DFT results

[WC] TaWS₄, 2D form, biaxially strained in plane by +3.6%: density of states within about 0.2 eV of the Fermi level = 0.369 states/eV per atom
[DFT (LDA)] ZrSi₂C₂Sn (P3m1): density of states within about 0.2 eV of the Fermi level = 0.357 states/eV per atom
[DFT-PBEsol] RuNiGeSi (Pm) (remark: doubtful): density of states within about 0.2 eV of the Fermi level = 0.260 states/eV per atom
[DFT-PBE] ZrRu₂Nb₂N₅ (Imm2), at a pressure of 5 GPa: density of states within about 0.2 eV of the Fermi level = 0.504 states/eV per atom
[revPBE] FePt₂Ni (P4/mmm), sheared by +0.75% between the [100] and [001] axes: density of states within about 0.2 eV of the Fermi level = 0.785 states/eV per atom, mean Fermi velocity = 3.684 10⁵ m/s, spin polarisation near the Fermi level = -54.73 %, largest spin moment on one atom = 3.259 μB
[DFT-PBEsol] Fe (Fm-3m) (remark: doubtful): density of states within about 0.2 eV of the Fermi level = 1.591 states/eV per atom, mean Fermi velocity = 3.807 10⁵ m/s, shear modulus (Hill average) = 191.9 GPa, Young's modulus (Hill average) = 479.2 GPa, elastic constant C11 = 471.2 GPa, elastic constant C12 = 240.2 GPa [measured: Fe (Im-3m): shear modulus = 80 GPa (99.9+% purity); Fe (phase not stated): Young's modulus = 205 GPa (polycrystal, average)]
[DFT-r2SCAN] W2CAl (R-3m): density of states within about 0.2 eV of the Fermi level = 0.615 states/eV per atom, mean Fermi velocity = 3.798 10⁵ m/s
[DFT-PBEsol] Ru₄Cu₃Al₃ (C2/m), biaxially strained by -1.5% in the (001) plane: density of states within about 0.2 eV of the Fermi level = 0.754 states/eV per atom, energy relative to the unstrained cell = 3.214 meV/atom, mean in-plane stress, positive in tension = -2.646 GPa